Computed values

Calculations on ordered GaSb₀.₅P₀.₅ (P4̄m2, No. 115) with PBEsol+D3 yield a formation energy referenced to the F4̄3m phases of GaP and GaSb of 61.19 meV/atom.